Within r2SCAN+rVV10, polar orthorhombic (Pca21) ZrO2 (clamped to the polar phase's (111) plane at +3% biaxial strain, in its own lowest orientation) is found to have a mean Bader charge of Zr of 2.69 e and a mean Bader charge of O of -1.35 e.